Simulation summary

Crystal; Case; Method; Remark; Result
bare Ir(111); "C atom (bonded to 3 H and C; C-C 1.52 Å; 2.9 Å above the adsorbate-free surface's top heavy atom) of intact adsorbed AlEt3, coverage 0.98 per nm²"; RPBE ΔSCF on r²SCAN+rVV10 geometries; "not checked against measurements; partly dissociated, with a bond stretched by over 18%"; core-level C 1s binding-energy shift (relative to C bonded to 3 H and C in gaseous AlEt3, after adding the adsorbate-free surface's work function) -0.88 eV
bare Mo(110); "C atom (in C5MoO5; bonded to O and Mo; one of 2 alike) of the adsorbed product of the step Mo(CO)6 → Mo(CO)5* + CO*, coverage 0.89 per nm²"; RPBE ΔSCF on r²SCAN+rVV10 geometries; "not checked against measurements; the product may have lower forms"; C 1s core-level shift (work function of the adsorbate-free surface added) with respect to C bound to O and Mo in gaseous molybdenum hexacarbonyl -3.01 eV
4H-carborundum; pair made of F at an interstitial site and a Si-on-C antisite (F_{i}–Si_{C}), 4H polytype, charge -1, on the C site with 4 Si at 1.88 to 1.90 Å, atom: C with 4 Si at 1.84 to 1.93 Å and 1 F at 2.29 Å, 2.3 Å from the defect; PBEsol ΔSCF on r²SCAN geometries; such values missed their lab check; "C 1s BE shift referenced to the same crystallographic site in the pristine host -0.76 eV; ΔE_B(C 1s) relative to the perfect-crystal C site average -0.74 eV"
clean (110) surface of tungsten; "C atom (in CH3; bonded to 3 H, and to 3 W of the surface; one of 2 alike) of reacted AlMe3 (split into CH3Al (on W) and 2 × CH3 (on W)), adsorbed at an areal density of 0.88/nm²"; PBEsol ΔSCF on r²SCAN+rVV10 geometries; "not checked against measurements; other products may be lower"; C 1s core-level shift with respect to C bound to 3 H and Al in gaseous TMA, after addition of the adsorbate-free surface work function -0.15 eV